Computed values

RuPt8 [I4/mmm], (110) surface, 11.7 Å film by PBEsol => electron work function 5.72 eV